When a substitutional Nb impurity at the Hf site (site 2 of 2) in WZr2Hf2C5 (R3m) (1 out of 6) is calculated with optB88-vdW (remark: doubtful: the cells may differ in a second way, such as a distortion that only some of them made, so their differences needn't come from the stated change), the density of states within about 0.4 eV of the Fermi level is 0.194 states/eV per atom.

When a (010)-cut slab of AuAsTe (thickness ≈ 8 Å, indices referred to the ordered cell) is calculated with DFT-PBEsol, the density of states within about 0.2 eV of the Fermi level is 0.353 states/eV per atom.